Calculated properties

crystal	system	theory	remark	result
α-cristobalite SiO2(101) with 4.9 single silanols per nm²	Cl atom (in Cl4Ta; bonded to Ta) of the adsorbed product of the step O-H* + TaCl5 → O-TaCl4* + HCl, coverage 0.61 per nm²	r²SCAN ΔSCF on r²SCAN+rVV10 geometries	not checked against measurements; the product may have lower forms	core-level Cl 2p3/2 binding-energy shift (relative to Cl bonded to Ta in gaseous TaCl5, the mean over its unlike such atoms) -0.58 eV; initial-state part of the Cl 2p3/2 shift (relative to Cl bonded to Ta in gaseous TaCl5, the mean over its unlike such atoms) 0.02 eV; final-state (screening) part of the Cl 2p3/2 shift (relative to Cl bonded to Ta in gaseous TaCl5, the mean over its unlike such atoms) -0.60 eV
AlN(10-10), with one F on each top Al and one H on each top N	Cl atom (bonded to Hf; one of 4 alike) of intact adsorbed HfCl4, coverage 1.08 per nm²	PBEsol ΔSCF on r²SCAN+rVV10 geometries	not checked against measurements	core-level Cl 2p3/2 binding-energy shift (relative to Cl bonded to Hf in gaseous HfCl4) -1.70 eV